Within r²SCAN, a neutral Ti vacancy (next to 4 C and 2 N) in Ti2ZrCN2 in I4mm (30-atom cell, from the pure elements) is found to have a defect formation energy of 5.6 eV.
Within DFT-LDA, the (110) surface of PbGe in F-43m (11.4 Å film) (remark: doubtful: it includes the strain energy of another functional's geometry) is found to have a surface energy of 0.7 J/m².
Within PBE+D3, neutral Li in an interstitial position (Li$_{i}$) in Ag$_2$Ba$_2$CS in P$\bar{6}$m2, #187 (24-atom supercell) (remark: doubtful) is found to have a density of states within about 0.4 eV of the Fermi level of 0.254 states/eV per atom.
Within GGA-PBEsol, TiZrN$_2$ in Pmmn, #59 is found to have a lattice constant a of 3.099 Å, a lattice constant b of 4.415 Å, a lattice constant c of 6.209 Å, a density of 6.532 g/cm³, a mean distance to the nearest neighbour of 2.149 Å and a shortest distance between two atoms of 2.109 Å.
The (110) facet of tetragonal Pb4TeSSe2 in P4mm, No. 99 (9.2 Å film) was studied in GGA-PBEsol, where its ionization potential equals 4.4 eV.
Within HSE, the (11-20) surface of PbSnSTe in R3m (6.6 Å film) is found to have a calculated smallest direct gap of 1.079 eV.
A (11$\bar{2}$0)-oriented surface of B$_2$NP in R3m, #160 (8.7 Å thick film) was studied in HSE06@PBE, where its calculated band gap equals 1.1 eV.
A Br dopant on a S site (Br$_{S}$) in Sn$_2$SSe$_3$ in P2/m, #10 (1-in-4 replacement) was studied in r²SCAN+D3(BJ), where its substitution energy equals -0.2 eV.
Within GGA-PBE, a (110)-oriented surface of Co$_2$MoTa$_3$ in Fmm2, #42 (8.6 Å thick film) is found to have a surface energy of 2.8 J/m².
Within r²SCAN, a (010)-oriented surface of Al$_3$CuPtTi in Amm2, #38 (3.7 Å thick film) is found to have a density of states within about 0.2 eV of the Fermi level of 0.628 states/eV per atom.
Within GGA-PBE, a (010)-oriented surface of Nb$_2$AsP in Imm2, #44 (5.1 Å thick film) is found to have a density of states within about 0.2 eV of the Fermi level of 0.871 states/eV per atom.
A sheet of MoSeTe in Cm, #8 (layer count 1) was studied in HSE06@PBE (remark: doubtful), where its electron affinity equals 3.7 eV.
A (010)-oriented surface of Pt$_2$GeSi in P2$_1$/m, #11 (5.5 Å thick film) was studied in PET-OMat-S (machine-learned potential), where its surface energy equals 1.2 J/m².
Within rev-vdW-DF2, a La dopant on a Ce site (La$_{Ce}$) in Co$_2$CeSi$_2$ in I4/mmm, #139 (1-in-5 replacement) is found to have a density of states within about 0.4 eV of the Fermi level of 1.148 states/eV per atom.
Si$_3$CGe$_2$ in P3m1, #156 was studied in GGA-PBE, where its volume equals 18 Å³ per atom.
Within PET-OMat-S (machine-learned potential), a (0001)-oriented surface of TiGe in P6$_3$/mmc, #194 (15.2 Å thick film) is found to have a surface energy of 1.2 J/m².
A (010)-oriented surface of In$_8$CuAu in C222, #21 (6.0 Å thick film) was studied in DFT-LDA, where its work function equals 4.1 eV.
FeB-type ZrSi was studied in rVV10 (remark: doubtful: it includes the strain energy of another functional's geometry), where its energy of formation equals -0.8 eV per atom. Experimentally, it has a formation enthalpy of -37 kcal/mol (FeB type, 298 K).
MgCd3O4 in Pm-3m was studied in GGA-PBE, where its energy of formation equals -1.3 eV per atom.
CdZn$_2$Mg$_9$O$_{12}$ in C2/m, #12 was studied in vdW-DF (remark: doubtful: it includes the strain energy of another functional's geometry), where its energy of mixing from Mg3ZnO4 and Mg3CdO4 in the R-3m structure equals 10.22 meV/atom.
A (001) film of CuAsS (t ≈ 11 Å, outermost As atoms replaced with Ag) was studied in PBE+D4 (remark: doubtful), where its density of states within about 0.2 eV of the Fermi level equals 0.087 states/eV per atom.
Ti$_2$CaSrO$_6$ in I$\bar{4}$2m, #121 was studied in HSE, where its calculated smallest direct gap equals 3.755 eV.
A neutral vacant Hf site (Va$_{Hf}$) in TiZr$_2$HfSi$_4$ in Pm, #6 (32-atom host supercell, chemical potentials taken from the elemental phases) was studied in PET-OMAD-S (machine-learned potential), where its defect formation energy equals 3.5 eV.
A neutral Pt-on-Al antisite in Pt3Al in I4/mcm (32-atom cell, Pt-rich) was studied in GGA-PBE, where its defect formation energy equals 0.9 eV.
The (10-10) surface of wurtzite ZnO in P63mc (11.4 Å film) was studied in GGA-PBE, where its surface energy equals 0.8 J/m².
Within GGA-PBEsol, an Y dopant on a Zr site (Y$_{Zr}$) in Ti$_2$Zr in P6/mmm, #191 (doped with 16.7% yttrium) is found to have a lattice constant a of 4.668 Å, a lattice constant c of 3.004 Å, a mean distance from the doped site to its 14 nearest neighbours of 3.107 Å and a change in volume per atom of 1.664 %.
Within LAK, a (001)-oriented surface of CoSbS in P2$_1$3, #198 (5.8 Å thick film) (remark: doubtful: it includes the strain energy of another functional's geometry) is found to have a surface energy of 0.8 J/m².
Within GGA-PBE, the (11-20) surface of In3P2As in P3m1 (4.3 Å film) is found to have a surface energy of 0.4 J/m².
Within MACE-MPA-0 (machine-learned potential), a (10$\bar{1}$0)-oriented surface of Ti in P6/mmm, #191 (6.6 Å thick film) is found to have a surface energy of 2.3 J/m². In experiments on Ti (P63/mmc), the mean surface energy is 1.7 J/m².
Within rev-vdW-DF2, a sheet of Hf$_2$SSe$_2$Te in Pm, #6 (N = 2 layers) (remark: doubtful) is found to have an electron affinity of 4.9 eV.
VWTa$_2$O$_8$ in P2/m, #10 was studied in DFT-LDA, where its energy of formation equals -2.7 eV per atom.
Within GGA-PBE, a (001)-oriented surface of Fe in Fm$\bar{3}$m, #225 (8.5 Å thick film) (remark: doubtful) is found to have a surface energy of 3.4 J/m². As measured, Fe (phase not stated) has a mean surface energy of 2 J/m² (solid, at elevated temperature).